Q: What does DFT-PBE give for Si_In in InSb-I (1 in 16) (remark: doubtful)?
A: The substitution energy E_sub is 0.97 eV.

Q: What does r2SCAN+SOC give for B_C (site 4 of 4) in Sn2Si3C4Ge in No. 8 (1 in 12) (remark: doubtful: it includes the strain energy of another functional's geometry)?
A: The substitution energy E_sub is -0.35 eV.

Task: estimate the DFT (LDA) result for Nb_Si in ahrensite (Fe2SiO4) (1 in 4) (remark: doubtful).
Answer: substitution energy E_sub 0.67 eV

Q: What does WC give for Hg_Ag in chalcopyrite InAgS2 in No. 122 (1 in 8) (remark: doubtful: it includes the strain energy of another functional's geometry)?
A: The substitution energy E_sub is 0.67 eV.

Q: What does DFT-PBE give for Sn_Al in AlMg in No. 166 (1 in 16)?
A: The substitution energy E_sub is -0.21 eV.

Q: What does PBE+D4 give for C_N (next to 3 Al and 1 Ga) in AlGa5N3P3 in No. 156 (1 in 9) (remark: doubtful: it includes the strain energy of another functional's geometry)?
A: The substitution energy E_sub is 2.19 eV.

Q: What does MACE-MPA-0 (machine-learned potential) give for P substituting for O in Bi2O2S in I4/mmm (1 in 10)?
A: The substitution energy E_sub is 5.53 eV.

Task: estimate the optB86b-vdW result for Pt_Na in NaHF2 in No. 166 (1 in 8) (remark: doubtful: it includes the strain energy of another functional's geometry).
Answer: substitution energy E_sub 7.44 eV

Task: estimate the DFT-PBE result for As_S (next to 3 W) in ordered Mo0.5W0.5S2 in No. 187 (1 in 16) (remark: doubtful: it includes the strain energy of another functional's geometry).
Answer: substitution energy E_sub 2.31 eV

Q: What does DFT-PBE give for In substituting for Zr in HfZrSe3Te in Pm (1 in 4) (remark: doubtful: it includes the strain energy of another functional's geometry)?
A: The substitution energy E_sub is 3.27 eV.

Q: What does DFT (LDA) give for O_N in BN in No. 42 (under +0.75% of biaxial strain in the (010) plane, 1 in 12) (remark: doubtful: it includes the strain energy of another functional's geometry)?
A: The substitution energy E_sub is 0.85 eV.

Task: estimate the DFT (LDA) result for As substituting for C (next to 1 Si) in ZrSiC2 in R3m (under +3.6% of biaxial strain in the (0001) plane (on the ordered crystal's own axes), 1 in 14) (remark: doubtful: it includes the strain energy of another functional's geometry).
Answer: substitution energy E_sub 1.36 eV

Q: What does PBE+D3(BJ) give for N_Se (site 1 of 2) in Pt2SSe2Te in No. 6 (1 in 8)?
A: The substitution energy E_sub is 3.46 eV.

Task: estimate the DFT-PBEsol result for P_Se in ordered SnS1.5Se0.5 in No. 46 (1 in 4) (remark: doubtful).
Answer: substitution energy E_sub 1.89 eV

Q: What does DFT-PBEsol give for Sc_V in VZr3C4 in No. 221 (1 in 4)?
A: The substitution energy E_sub is -1.94 eV.

Q: What does PET-OMat-S+D3(BJ) (machine-learned potential) give for Al_Si in SiC in No. 44 (under -3% of biaxial strain in the (110) plane, 1 in 16)?
A: The substitution energy E_sub is 1.83 eV.